Computed values

dilithium oxide (Fm$\bar{3}$m, #225), $\mathrm{V_{O}}$[0], in the lithium-rich limit, using a cell of 48 atoms | optB88-vdW | formation energy E$_f$: 1.09 eV
SiGe$_5$N$_8$ (Pm, #6), $\mathrm{V_{N}}$[0] (site 2 of 8), supercell size: 28 atoms, reference: pure elements | DFT (PBEsol) (remark: doubtful) | formation energy E$_f$: 2.71 eV
GeSi$_2$N$_4$ (Pm, #6), $\mathrm{V_{N}}$[0] (site 6 of 8), supercell size: 28 atoms, reference: pure elements | DFT (PBE) (remark: doubtful: it includes the strain energy of another functional's geometry) | formation energy E$_f$: 4.09 eV
AlInPAs (P3m1, #156), $\mathrm{V_{As}}$[0] (site 3 of 3), supercell size: 36 atoms, reference: pure elements | DFT (PBEsol) (remark: doubtful) | formation energy E$_f$: 3.74 eV
indium(II) telluride (R3m, #160), $\mathrm{V_{Te}}$[0] (site 2 of 2), +1.2% biaxial (0001) strain, 28-atom supercell, In-rich conditions | PBE+D3(BJ) (remark: doubtful) | formation energy E$_f$: 1.58 eV
SnGeSi$_2$O$_8$ (Cmmm, #65), $\mathrm{V_{O}}$[0] (next to 1 O, 2 Si and 1 Sn), supercell size: 24 atoms, reference: pure elements | PW91 | formation energy E$_f$: 3.62 eV
Ge$_3$Si$_3$N$_8$ (Imm2, #44), $\mathrm{V_{Si}}$[0] (4-fold site), supercell size: 28 atoms, reference: pure elements | DFT (PBE) | formation energy E$_f$: 8.52 eV
W$_3$Nb (P4/mmm, #123), $\mathrm{Nb_{W}}$[0] (next to 8 W), in the niobium-rich limit, using a cell of 32 atoms | PET-MAD-S 1.6 (machine-learned potential) | formation energy E$_f$: 0.00 eV
Al$_2$GaLi$_3$O$_6$ (C2/m, #12), $\mathrm{V_{Li}}$[0] (site 1 of 2), supercell size: 36 atoms, reference: pure elements | DFT (PBE) (remark: doubtful: it includes the strain energy of another functional's geometry) | formation energy E$_f$: 4.79 eV
AlV$_2$O$_4$ (I4$_1$/amd, #141), $\mathrm{v_{V}}$[0], supercell size: 28 atoms, reference: pure elements | DFT (PBE) | formation energy E$_f$: 1.37 eV
GeBi$_2$Te$_4$ (R$\bar{3}$m, #166), $\mathrm{Cu_{i}}$[0], supercell size: 28 atoms, reference: pure elements | optB88-vdW (remark: doubtful: it includes the strain energy of another functional's geometry) | formation energy E$_f$: 1.10 eV
ZnMgF$_4$ (Cmmm, #65), $\mathrm{V_{F}}$[0] (next to 2 Mg and 1 Zn), 24-atom supercell at -2% (001) epitaxial strain ({001} in tetragonal indexing), pure-element chemical potentials | SevenNet-l3i5 (machine-learned potential) | formation energy E$_f$: 5.91 eV
Si$_2$CGe (P3m1, #156), $\mathrm{V_{Si}}$[0] (next to 4 Ge), supercell size: 32 atoms, reference: pure elements | DFT (PBE) (remark: doubtful: it includes the strain energy of another functional's geometry) | formation energy E$_f$: -2.25 eV
palladium ditelluride (Pa$\bar{3}$, #205), $\mathrm{V_{Pd}}$[0], in the tellurium-rich limit, using a cell of 24 atoms | DFT (PBEsol) (remark: doubtful) | formation energy E$_f$: 0.16 eV
PdTa$_2$S$_6$ (C2/m, #12), $\mathrm{V_{S}}$[0] (site 1 of 3), supercell size: 27 atoms, reference: pure elements | PET-MAD-S 1.6 (machine-learned potential) (remark: doubtful: it includes the strain energy of another functional's geometry) | formation energy E$_f$: 1.58 eV
TiZrSe$_2$Te$_2$ (P2/m, #10), $\mathrm{V_{Zr}}$[0], biaxially strained by -0.8% in the (001) plane (ordered-cell indices), supercell of 24 atoms, chemical potentials of the pure elements | DFT-LDA (remark: doubtful: it includes the strain energy of another functional's geometry) | formation energy E$_f$: 4.82 eV